DFT results

| Compound | Space group | Functional | Remark | Result |
|---|---|---|---|---|
| Ba2Ca2BiSbO | I4mm | HSE06 with spin–orbit coupling | - | 300 K intrinsic carrier concentration 2e+15 per cm³; 600 K intrinsic carrier concentration 2.9e+17 per cm³; 900 K intrinsic carrier concentration 2.1e+18 per cm³ |
| Bi2Ge3S6 | C2/m | HSE06 with spin–orbit coupling | - | 300 K intrinsic carrier concentration 2.9e+15 per cm³; 600 K intrinsic carrier concentration 5.4e+17 per cm³; 900 K intrinsic carrier concentration 4.9e+18 per cm³ |
| Bi2MgSe4 | R-3m | HSE06 with spin–orbit coupling | - | 300 K intrinsic carrier concentration 1.6e+14 per cm³; 600 K intrinsic carrier concentration 8.5e+16 per cm³; 900 K intrinsic carrier concentration 1e+18 per cm³ |
| Ag2Mo2O7 | P-1 | r2SCAN with spin–orbit coupling | - | 900 K intrinsic carrier concentration 4e+15 per cm³ |
| BiCuO3 | Pnma | HSE06 with spin–orbit coupling | - | 900 K intrinsic carrier concentration 4.2e+16 per cm³ |
| Bi2PdO4 | P4/ncc | HSE06 with spin–orbit coupling | - | 900 K intrinsic carrier concentration 4.1e+16 per cm³ |
| Ag2HgSnTe2S2 | C2 | r2SCAN with spin–orbit coupling | The undoped crystal's own electrons and holes change the coefficient by 10 μV/K or more up to 10¹⁸ per cm³ at 300 K, up to 10¹⁹ at 600 K and up to 10²⁰ at 900 K, and the second set's often at heavier doping and lower temperature too. Those values, of which some even have their sign reversed, hang on the gap, and on giving electrons and holes the same relaxation time. r2SCAN usually makes a gap too narrow. HSE06 gives these bands a gap of 0.58 eV | 300 K intrinsic carrier concentration 9.8e+16 per cm³; 600 K intrinsic carrier concentration 1.9e+18 per cm³; 900 K intrinsic carrier concentration 7.8e+18 per cm³ |
| Ca3SiO | Imma | HSE06 with spin–orbit coupling | - | 300 K intrinsic carrier concentration 6.5e+13 per cm³; 600 K intrinsic carrier concentration 6.8e+16 per cm³; 900 K intrinsic carrier concentration 9.8e+17 per cm³ |
| Cu2WTe4 | I-42m | HSE06 with spin–orbit coupling | - | 600 K intrinsic carrier concentration 9.8e+15 per cm³; 900 K intrinsic carrier concentration 5.1e+17 per cm³ |
| AgAlTeSe | I212121 | r2SCAN with spin–orbit coupling | - | 900 K intrinsic carrier concentration 3.8e+15 per cm³ |
| Zr2NiRuBi2 | I-42d | r2SCAN with spin–orbit coupling | The undoped crystal's own electrons and holes change the coefficient by 10 μV/K or more up to 10¹⁸ per cm³ at 600 K and up to 10¹⁹ at 900 K, and the second set's often at heavier doping and lower temperature too. Those values, of which some even have their sign reversed, hang on the gap, and on giving electrons and holes the same relaxation time. HSE06 gives these bands a gap of 0.67 eV | 300 K intrinsic carrier concentration 7.7e+14 per cm³; 600 K intrinsic carrier concentration 5e+17 per cm³; 900 K intrinsic carrier concentration 6.8e+18 per cm³ |
| Ga2SiTe | I-42d | r2SCAN with spin–orbit coupling | The undoped crystal's own electrons and holes change the coefficient by 10 μV/K or more up to 10¹⁸ per cm³ at 900 K, and the second set's often at heavier doping and lower temperature too. Those values hang on the gap, and on giving electrons and holes the same relaxation time. r2SCAN usually makes a gap too narrow. HSE06 gives these bands a gap of 1.28 eV | 600 K intrinsic carrier concentration 4.8e+15 per cm³; 900 K intrinsic carrier concentration 2.4e+17 per cm³ |
| Ca3BiSb | Pmmn | HSE06 with spin–orbit coupling | - | 600 K intrinsic carrier concentration 2.3e+16 per cm³; 900 K intrinsic carrier concentration 6.6e+17 per cm³ |
| Ag2CuPS4 | I-4 | r2SCAN with spin–orbit coupling | - | 900 K intrinsic carrier concentration 1.1e+16 per cm³ |
| cinnabar (HgS) | P3221 | r2SCAN with spin–orbit coupling | - | 900 K intrinsic carrier concentration 5.1e+15 per cm³ |
| LaAlGe | I41md | r2SCAN with spin–orbit coupling | The undoped crystal's own electrons and holes change the coefficient by 10 μV/K or more up to 10²⁰ per cm³ at 300 K, up to 10²¹ at 600 K and up to 10²¹ at 900 K, and the second set's often at heavier doping and lower temperature too. Those values, of which some even have their sign reversed, hang on the overlap, and on giving electrons and holes the same relaxation time. r2SCAN can close a real gap. HSE06 gives these bands no gap | 300 K intrinsic carrier concentration 1e+20 per cm³; 600 K intrinsic carrier concentration 2.1e+20 per cm³; 900 K intrinsic carrier concentration 3.8e+20 per cm³ |